| formula | theory | remark | reaction threshold energy from thermochemistry at 0 K [eV] |
|---|---|---|---|
| the gas-phase dissociative electron attachment e⁻ + GeHCl2 → GeCl2⁻ + H | CCSD(T)//ωB97X-D3(BJ) | not checked against measurements | -0.14 |